Simulation summary

According to r2SCAN+rVV10, 1L-Mo₀.₇₅W₀.₂₅Te₂/1L-WTeS has a binding energy of 17.74 meV/Å², a spacing of 3.603 Å and an interface dipole of -0.129 eV.
At the HSE06 + SOC level, the GaAs₀.₉₃₇₅P₀.₀₆₂₅/Ge heterojunction grown on GaAs(110) (remark: this method failed a lab check: barrier for electrons) shows an electron barrier from the first layer into the second of -0.034 eV.
According to DFT-HSE06, H as an interstitial at the interface of Pt(001) on GaAs(001) (1.56×10¹⁴ per cm²) (remark: an idealized interface; the same calculation in r2SCAN failed its lab check on Si and Ge) has an electron barrier of 0.84 eV and a hole barrier of 0.51 eV.
According to DFT-r2SCAN, a ZrNi₂Ga/O-terminated diamond(111) Schottky junction has an interface energy of -5.26 J/m².
According to DFT-r2SCAN, crystalline Hf₃V/Al₂O₃, with 4.5 O/nm² at the interface (remark: a learned potential made the glass; this method failed its lab check) has an effective work function of 3.479 eV.
According to DFT-r2SCAN, Al_Si at the NiSi(212)/Si(001) interface (1.69×10¹⁴ atoms/cm²) (remark: a nearly equal site gives another shift; the contact is strongly strained; an idealized interface; this method failed its lab check) has an energy relative to the main interface site (in place of Si, in the interior of Si) of 1.53 eV, an energy relative to the main interface site (in place of Si, in the seventh atomic layer of Si) of 1.49 eV, an energy relative to the main interface site (in place of Si, in the third atomic layer of Si) of 0.99 eV, an energy relative to the main interface site (in place of Si, in the first atomic layer of Si) of 0.29 eV, an energy relative to the main interface site (in place of Si, in the second atomic layer of NiSi) of 0.00 eV and an energy relative to the main interface site (in place of Si, in the third atomic layer of NiSi) of 0.06 eV.
At the HSE06 with r2SCAN's spin-orbit shift level, 1L-PtTe₂/1L-HfSeS (remark: unreliable, as it has next to no gap) shows a theoretical lower sheet's gap of 1.411 eV and a theoretical upper sheet's gap of 0.646 eV.
At the HSE06 + SOC level, the In₀.₁₈₇₅Al₀.₄₃₇₅Ga₀.₃₇₅N/GaN heterojunction grown on GaN(101̄0) shows an electron barrier from the first layer into the second of 0.043 eV, a theoretical first layer's gap of 3.281 eV and a theoretical second layer's gap of 3.222 eV.
According to r2SCAN with hybrid band edges, 4H-SiC with a B₀.₉Ga₀.₁O₁.₅ overlayer (remark: a learned potential made the glass) has a hole barrier of 4.047 eV.
At the r2SCAN+rVV10 level, P4/nmm InBi(102)/Pnma YScO₃(110) shows a shortest distance across of 2.16 Å and an interface dipole of 1.77 eV.
At the a dielectric-dependent hybrid + SOC level, BaHf0.75Ti0.25O3/K0.5Ag0.5TaO3 on NdScO3(001) shows a hole barrier from the first layer into the second of -0.444 eV, a theoretical first layer's gap of 4.545 eV and a theoretical second layer's gap of 3.565 eV.
At the r2SCAN+rVV10 level, Pm-3m NbIr3(110) on P-4m2 Si3Ge(112) [diamond structure (110)] shows a shortest distance across of 2.33 Å and an interface dipole of -0.49 eV.